Simulation summary

formula	symmetry	functional	remark	magnetic moment [μB/atom]
GeTe3	Pmm2, no. 25	r²SCAN+rVV10	-	0.00
Y2Pd5Au5	C2/m	DFT (r2SCAN)	-	0.00
Ta2Te3	C2/m, no. 12	DFT (LDA)	-	0.00
LiSc2Os	Fm-3m, no. 225	r²SCAN+rVV10	-	0.00
Sr2PbO4	Pbam	DFT (r2SCAN)	-	0.00
Rb2NaCeF6	Fm-3m	r²SCAN+U	the magnetic order is undecided	0.10
Sc3O4Br	Pmmn, no. 59	DFT (r2SCAN)	-	0.00
Ca2Cu2Zn15	R-3m, no. 166	r²SCAN+rVV10	-	0.00
V12O29	C2/m, no. 12	r²SCAN+U	the magnetic order is undecided	0.05
Pd(NO3)2	P2_1/c, no. 14	r²SCAN+rVV10	-	0.00
Gd7ScNb8O32	C2, no. 5	DFT (r2SCAN)	the magnetic order is undecided	0.15
BaMgF4	Cmc2_1, no. 36	DFT (r2SCAN)	-	0.00